First-principles data

- W5Mo in C2/m, +2.4% biaxial strain in the (100) plane: DFT (r2SCAN) distance from molybdenum to the furthest atom in its first coordination sphere 2.776 Å, ε⊥ (normal to the (100) plane) -1.561 %
- CsUCuSe3 in Cmcm, +1.5% biaxial strain in (100), no Poisson relaxation: hybrid DFT (HSE06) net spin moment 0.33 μ_B/atom
- BiSbTe2Se2 in Cm, at 0.5 GPa: SCAN0 (remark: doubtful) computed bandgap energy 1.21 eV
- Mg3CdPbSeTe4 in Cm: DFT (r2SCAN) static dielectric constant 9.0
- TaW2 in P63/mmc: hybrid DFT (HSE06) stiffness matrix element C33 431.8 GPa, stiffness matrix element C44 80.09 GPa, Poisson's ratio (Voigt–Reuss–Hill average) 0.337, longitudinal acoustic velocity (polycrystalline average) 4.828 km/s, aggregate shear-wave velocity VS 2.392 km/s, θD^el 309.3 K
- Sr2Mg3GaSn4 in P-4m2: DFT (PBEsol) formation energy from the elements -0.40 eV per atom
- ordered ZnS0.6Se0.4 in R3m, -2.25% [0001] uniaxial strain: DFT (r2SCAN) electron effective mass m* 0.17 m₀
- CaGa2SiO6 in Cc: DFT (PBEsol) electron effective mass m* 0.36 m₀